Calculated properties

compound; space group; case; theory; remark; result
HfSi2O6; C2/c; interstitial C; r2SCAN meta-GGA; with the framework broken; binding energy of an extra carbon atom to the host lattice -4.62 eV
Pt10Zr7; Cmce; C in an interstitial position; r2SCAN meta-GGA; -; "binding energy of an extra carbon atom to the host lattice -1.35 eV; volume change on inserting one C atom 6.4 Å³; net spin moment change of the simulation cell after inserting one carbon atom 0.00 μB"
Ba5Co4MnO14; P2_1; C in an interstitial position; r2SCAN+U; -; "binding energy of an extra carbon atom to the host lattice 1.36 eV; volume change on inserting one C atom 27.6 Å³; net spin moment change of the simulation cell after inserting one carbon atom -6 μB"
ordered TiGe0.125Si0.875; P-1; C in an interstitial position; r2SCAN meta-GGA; -; "binding energy of an extra carbon atom to the host lattice -1.56 eV; volume change on inserting one C atom 4.9 Å³; net spin moment change of the simulation cell after inserting one carbon atom 0.00 μB"
CoNi2; Immm; C in an interstitial position; r2SCAN meta-GGA; -; "binding energy of an extra carbon atom to the host lattice -1.24 eV; volume change on inserting one C atom 7.1 Å³; net spin moment change of the simulation cell after inserting one carbon atom -1.76 μB"
CrB-type yttrium monosilicide; -; C in an interstitial position; r2SCAN meta-GGA; -; "binding energy of an extra carbon atom to the host lattice -1.17 eV; volume change on inserting one C atom 6.7 Å³; net spin moment change of the simulation cell after inserting one carbon atom 0.00 μB"
Al11GaMg17; Cm; C in an interstitial position; MS2; -; "binding energy of an extra carbon atom to the host lattice -1.41 eV; volume change on inserting one C atom -0.2 Å³; net spin moment change of the simulation cell after inserting one carbon atom 0.00 μB"
ordered CdSe0.25S0.75; Pmn2_1; C in an interstitial position; r2SCAN+rVV10; -; "binding energy of an extra carbon atom to the host lattice -4.87 eV; volume change on inserting one C atom 15.7 Å³; net spin moment change of the simulation cell after inserting one carbon atom 2 μB"
Ni7PdSi8; P-1; interstitial C; DFT (PBEsol); -; "binding energy of an extra carbon atom to the host lattice -2.78 eV; volume change on inserting one C atom 8.3 Å³; net spin moment change of the simulation cell after inserting one carbon atom 0.00 μB"
AlFe4Si3; P4/mmm; C in an interstitial position; r2SCAN meta-GGA; -; "binding energy of an extra carbon atom to the host lattice -2.28 eV; volume change on inserting one C atom 9.4 Å³; net spin moment change of the simulation cell after inserting one carbon atom 0.00 μB"
Ca5Ni2Sb; I4/mcm; C in an interstitial position; r2SCAN meta-GGA; -; "binding energy of an extra carbon atom to the host lattice 0.08 eV; volume change on inserting one C atom 8.8 Å³; net spin moment change of the simulation cell after inserting one carbon atom 0.00 μB"
AsBiHg; P3m1; C in an interstitial position; r2SCAN+rVV10; -; "binding energy of an extra carbon atom to the host lattice -2.71 eV; volume change on inserting one C atom 9.2 Å³; net spin moment change of the simulation cell after inserting one carbon atom 0.00 μB"